DFT results

Q: What does r2SCAN+rVV10 give for one Ir adatom at the triangular-microfaceted B step of the Zr(0001) surface (remark: this method missed its lab check on metal adatoms; the slab's magnetism may be an artefact)?
A: The adsorption energy at the base of the step, with respect to an isolated atom (negative means binding) is -8.939 eV.

Q: What does r2SCAN+rVV10 give for a single Au adatom at an A step (with a square microfacet) of Pt(111) (remark: this method missed its lab check on metal adatoms; the slab's magnetism may be an artefact)?
A: The adsorption energy at the base of the step, with respect to an isolated atom (negative means binding) is -4.021 eV.

Task: estimate the DFT-PBEsol result for one In adatom at the triangular-microfaceted B step of the Ru(0001) surface (remark: the same calculation in r2SCAN+rVV10 missed its lab check on metal adatoms).
Answer: adsorption energy at the base of the step, with respect to an isolated atom (negative means binding) -4.168 eV

Q: What does r2SCAN+rVV10 give for an isolated Zn adatom at the A-type step (square microfacet) of Cu(111) (remark: this method missed its lab check on metal adatoms)?
A: The adsorption energy at the base of the step, with respect to an isolated atom (negative means binding) is -2.080 eV.